Calculated properties

* MoO$_2$I$_2$ adsorbed on the Mo(321) surface: rev-vdW-DF2 (remark: this method missed its lab check on binding energies) harmonic Gibbs free energy of adsorption at 10 Pa and 200 °C -5.63 eV, harmonic Gibbs free energy of adsorption at 10 Pa and 300 °C -5.34 eV, harmonic Gibbs free energy of adsorption at 10 Pa and 400 °C -5.05 eV